First-principles data

CrTaO4 in Cmmm, (100) surface, 9.8 Å film by GGA-PBE → magnetization M 0.50 μB/atom